optB88-vdW//rev-vdW-DF2 gives SiF overlayer on δ-Ni2Si(100) with Ni termination (Miller indices for b < a < c) (1.05 nm² of surface per periodic cell) (remark: not checked against measurements; the surface itself rearranges) an average formation energy ΔE_form per adsorbed species at 12.4 adsorbates/nm², with gaseous HF, SiH4 and H2 as references of -1.57 eV and an average formation energy ΔE_form per adsorbed species at 13.4 adsorbates/nm², with gaseous HF, SiH4 and H2 as references of -1.47 eV. r2SCAN+rVV10 predicts that an MFM capacitor at V = 0 (film: Pca21 HfO2 (001), both electrodes: WN (0001) with N termination) (8 cation monolayers, single-domain state, abrupt contacts to NiAs-type WN strained onto the film, P defined relative to centrosymmetric cubic fluorite) (remark: not checked against measurements) has an average out-of-plane polar off-centering of cations relative to anions in the bulk of 0.29 angstrom. B2GP-PLYP-D3(BJ)//ωB97X-D3(BJ) predicts that the gas-phase ion-pair formation e⁻ + SeO2(OH)2 → SeO2(OH)⁺ + OH⁻ + e⁻ (remark: not checked against measurements) has a 0 K thermochemical threshold energy of 11.25 eV. RPA+rSE@PBEsol//r2SCAN+rVV10 predicts that EtOH adsorbed on α-cristobalite SiO2(101) with 4.9 F per nm² (non-dissociative adsorption, θ = 0.61 nm⁻²) (remark: not checked against measurements) has an adsorption energy, negative when adsorption is favourable of -0.46 eV. RPBE-D3//r2SCAN+rVV10 gives TMA on the clean GaN(10-10) surface (non-dissociative adsorption, θ = 1.01 nm⁻²) (remark: not checked against measurements; partly dissociated, with a bond stretched by over 18%; counts from the monomer, though the vapour can be largely dimers; at best metastable, as a reacted form is lower in r2SCAN+rVV10) an adsorption energy, negative when adsorption is favourable of -2.10 eV. LAK on r2SCAN geometries predicts that an O atom (bonded to 1 In, 2 Ga and 1 Zn at 1.93 to 2.23 Å) in amorphous In-Ga-Zn-O (In:Ga:Zn = 3:1:1) (undefected host, quenched structure no. 1) (remark: such values missed their lab check; a learned potential made the glass) has a nuclear quadrupole coupling constant C_Q of ¹⁷O of -2.04 MHz. transition-state theory on optB88-vdW//r2SCAN+rVV10 gives the reaction N-H* + Zr(NMe2)4 → N-Zr(NMe2)3* + HNMe2 (Zr(NMe2)4 = tetrakis(dimethylamido)zirconium) on amorphous Si3N4 with surface densities of 4.3 NH2 and 4.3 NH per nm² (lateral cell area 1.16 nm², under 10 Pa of gas) (remark: r2SCAN+rVV10 missed its lab check on sticking probabilities; crowded by its periodic images; its edge-sharing tetrahedra may be unusually reactive; one patch of a glass that a learned potential made; the slab has a lower form) an Arrhenius activation energy of the surface reaction starting from the adsorbed state at 250 °C of 0.30 eV, a log10 k_fwd (k_fwd in s⁻¹, adsorbed reactant) at 250 °C of 7.6 and a log10 of the reaction probability per impingement at T = 250 °C of -1.5. rev-vdW-DF2//r2SCAN+rVV10 predicts that the reaction OH* + aniline → NHPh* + H2O (surface group's replacement) on OH-covered bixbyite Y2O3(111), bridging OH site density 3.1 per nm² (cell cross-section 1.94 nm² parallel to the surface) (remark: not checked against measurements; a higher saddle may lie on the way; the product isn't quite the equation's) has an activation energy from the adsorbed state of 0.83 eV, a transition-state energy relative to the separated reactants of -0.38 eV, a reverse barrier from an intermediate of 0.25 eV and an energetic span of the reaction path, desorption included (largest rise from any state to a later one) of 1.99 eV. rev-vdW-DF2//r2SCAN+rVV10 predicts that the La2O3 (0001) facet (hexagonal phase, hydroxylated with OH, rearranged) after an areal HF uptake of 0.8 nm⁻² (simulation cell with a 1.20 nm² cross-section parallel to the surface) (remark: a rebuilt layer, which a real surface needn't reach) has a shift of the vacuum level from the unmodified surface, relative to the potential deep in the slab of 0.09 eV. r2SCAN gives an O vacancy holding one H in amorphous In-Ga-Zn oxide (In:Ga:Zn = 1:3:6) (remark: a learned potential made the glass; not checked against measurements) a std. dev. over sites of the lowest single-hop barrier, H from metal to hydroxyl, charge +1 of 0.29 eV and a lowest single-hop barrier, standard deviation over sites (q = +1, H moves among the metals) of 0.55 eV. LDA predicts that monoclinic (P21/c) HfO2 with Ta on 3.12% of the cation sites and N on 1.56% of the anion sites (stress-free, one quasi-random Hf31TaO63N cell) (remark: not checked against measurements) has a short lattice constant of the pseudocubic cell of 5.046 angstrom, a median of the three pseudocubic lattice parameters of 5.136 angstrom and a length of the longest pseudocubic cell edge of 5.217 angstrom. PBEsol gives the band of the Si-H stretch of SiH bonded to three Si (4 modes per cell) at the reacting site before the step Si-H* + RuCp2 → Si-Ru(C5H5)* + CpH on H-terminated Si(100)-(2×1) (one H per dimer atom) (cell covering 1.2 square nanometres) (remark: not checked against measurements) an IIR per cell (E ⊥ surface) of 55 km/mol.